First-principles data

[PBE0-D3(BJ)//ωB97X-D3(BJ)] gaseous ZrCl(OH), name: chloro(hydroxo)zirconium (remark: the singlet is spin-contaminated, so the true gap may differ much; a ground state's spin is unsure): singlet–triplet splitting ΔEST (singlet minus triplet, no ZPE) = 0.14 eV
[r2SCAN] zirconium-doped wurtzite AlN (6.25% of the cation sites) with 2.08% compensating cation vacancies, (0001) growth plane, +2% biaxial strain, one quasi-random Al44Zr3N48 simulation cell, free of domain walls (remark: not checked against measurements): piezoelectric stress constant e33 = 2.42 C m⁻², piezoelectric stress constant e31 = -0.48 C m⁻², piezoelectric stress constant e15 = -0.13 C m⁻², effective piezoelectric stress coefficient e31,f of a clamped film = -1.45 C m⁻²
[CCSD(T)//ωB97X-D3(BJ)] the gas-phase dissociative ionization e⁻ + SiFI3 → SiFI2⁺ + I + 2 e⁻ (remark: not checked against measurements): thermodynamic threshold energy at 0 K = 10.45 eV
[PBEsol ΔSCF on r2SCAN+rVV10 geometries] amorphous InGaZnO4 surface with OH at an areal density of 6.9 nm⁻², surface O atom (bonded to H and In, and to Al of the adsorbate; 0.2 Å above the adsorbate-free surface's top heavy atom) beside intact adsorbed AlMe2Cl, adsorbed at a surface density of 0.86 × 10¹⁴ per cm² (remark: its lab check passed, but had no case like this; one small patch, and a learned potential made the glass; the surface is metastable, as it has a lower form; a bond of the surface opens): EB(O 1s) (adsorbate-free surface E_vac = 0, calibrated to one experimental line) = 537.23 eV, O 1s binding energy shift relative to the substrate peak = 2.59 eV
[HSE06] an O vacancy with added Cl near the interface of amorphous Al2O3 on amorphous InGaZnO4, 1.2 Å into the amorphous Al2O3 from interface 1 (remark: one site in one model; includes a wider rearrangement of the stack; a lower structure may be missing; not checked against measurements): chlorine binding energy (positive when bound, relative to the free atom) for EF at the top of the valence band of amorphous InGaZnO4 = -0.24 eV, binding energy with respect to atomic Cl (positive = exothermic binding) at EF = EV + Eg/2 of amorphous InGaZnO4 = 1.07 eV, energy required to remove the Cl atom to a free atom, with the Fermi level at the CBM of amorphous InGaZnO4 = 2.38 eV
[r2SCAN+rVV10] unsupported 6-cation-layer slab model of the rutile (P42/mnm) TiO2 (100) surface, 8 adsorbed H2O per face in a 2×2 cell (54 Å²) (remark: not checked against measurements): mean surface M–(μ_2-OH) distance = 2.01 Å, average q_Bader of surface OH bound to 2 cations = -0.62 e, average Bader charge of surface H2O not bonded to any cation = 0.01 e, mean d(M–H2O) for surface H2O bonded to 1 cation = 2.15 Å, mean Bader charge of surface μ_1-H2O = 0.02 e
[r2SCAN+rVV10] slab model of the orthorhombic Pca21 HfO2 (001) surface (free-standing, 6 cation layers), bulk polarization along c, 1×2 supercell (52 Å²) containing 1 Mg in place of Hf in the central layers and 1 O vacancy, with 2 OH⁻ bound to the positive termination and as many H⁺ to the negative (remark: not checked against measurements; the doped film is only metastable): solution energy (taking up rock-salt MgO and giving off monoclinic HfO2) = 0.926 eV per Mg
[PBEsol] 4H-SiC (P63mc), Au on Si's site, 4H polytype, hexagonal (h) Si site, neutral, 3 unpaired electrons (remark: from a small supercell, whose images affect the defect strongly): on-site spring constant k_min of gold in the most compliant direction = 13.0 eV/Å², middle eigenvalue of the on-site force-constant matrix of Au = 13.1 eV/Å², largest eigenvalue of the on-site force-constant matrix of Au = 13.1 eV/Å²
[B2GP-PLYP-D3(BJ)//ωB97X-D3(BJ)] gas-phase dissociative ionization e⁻ + La(vinyl)Cl2 → La(vinyl)Cl⁺ + Cl + 2 e⁻ (remark: not checked against measurements): thermodynamic threshold energy at 0 K = 10.75 eV
[rev-vdW-DF2] CO adlayer on the Co(0001) surface, 0.85 nm² surface supercell: φ (coverage 9.4 nm⁻²) = 7.07 eV, mean Bader partial charge summed over each adsorbate, at 9.4 adsorbates per square nanometer = -0.37 e, φ (coverage 10.6 nm⁻²) = 7.05 eV, mean Bader partial charge summed over each adsorbate, at 10.6 adsorbates per square nanometer = -0.33 e, φ (coverage 11.8 nm⁻²) = 7.13 eV, mean Bader partial charge summed over each adsorbate, at 11.8 adsorbates per square nanometer = -0.30 e
[r2SCAN+rVV10] clean Ru(0001), reaction Ru(EtCp)2 → C14H17Ru* + H* (by C-H scission; Ru(EtCp)2 = bis(ethylcyclopentadienyl)ruthenium) at a full inhibitor layer of pivalic acid (bound by tBuCOOH → C5H9O2* + ½ H2; 3.8 per nm²), less one molecule per cell,, 1.57 nm² surface unit cell (remark: not checked against measurements; the inhibitors move aside, over an unknown barrier): energy of the adsorbed products relative to the separated reactants = -0.61 eV
[ωB97X-D3(BJ) (ωB97X-V for some structures)] gas-phase addition pathway from MoOF4 + NH3 to Mo(NH2)(OH)F4: activation entropy ΔS‡ at 298 K and 1 bar for the singlet pathway from isolated reactants = -142.7 J/(mol K), ΔE_ZPE (singlet TS minus separated reactants) = -1.2 kJ/mol
[HSE06 ΔSCF on r2SCAN geometries] a-InGaO (In:Ga = 3:1), In atom (with a share of the trapped electrons; neighbours O at 2.19, 2.20, 2.27, 2.42 and 2.44 Å; nearest metal In at 2.97 Å; 2.66 Å from the defect) at interstitial H (charge -1; as a hydroxyl; nearest metals In at 2.5 Å, In at 2.7 Å, In at 2.7 Å, In at 2.7 Å and In at 2.8 Å) (remark: not checked against measurements; a learned potential made the glass; it may ionize in a larger cell; metals trap two of the electrons, and in HSE06 such forms are almost never as stable as charge +1; without the cell's charged background, about 0.2 eV higher per unit of positive charge): In 3d binding energy relative to the average for indium in the defect-free film = -0.68 eV
[HSE06] hydrogen interstitial close to the amorphous HfO2/amorphous In3GaZn2O8 interface, 3.0 Å into the amorphous In3GaZn2O8 from interface 1, bonded to 1 O at charge +1, bonded to 2 O at charge -1, Fermi level at the VBM of amorphous In3GaZn2O8, against H2 molecules (remark: one site in one model; probably a metastable form; not checked against measurements): formation energy (q = 0) = 2.39 eV
[r2SCAN] In-Ga-Zn oxide (amorphous, 4:2:3 metal atomic ratio), In atom (bonded to 5 O; 4.00 Å from the defect) at an O vacancy (charge 0; the missing O was bonded to 1 In, 1 Ga and 2 Zn; nearest metals Ga at 1.7 Å, Zn at 1.9 Å, Zn at 2.0 Å, In at 2.9 Å and Ga at 3.2 Å) (remark: not checked against measurements; a learned potential made the glass; with the core hole its sign may differ): ΔEB(In 1s, initial state) with respect to the pristine-film In average = 0.23 eV, initial-state In 1s core-level shift (CLS) from the same atom's binding energy in the pristine structure = 0.06 eV
[r2SCAN] beta-Si3N4 (P63/m), B on Si's site next to interstitial H, net spin 1 μB at charge -1 and 0 μB at charge -2, in a metastable form at charge -1 (remark: it has rearranged away from the named sites; one charge is never the lowest (negative U); the pair isn't bound at some charges; this method missed its lab check): (-/2-) charge transition level above the VBM = 1.59 eV, (-/2-) charge transition level below the CBM = 3.40 eV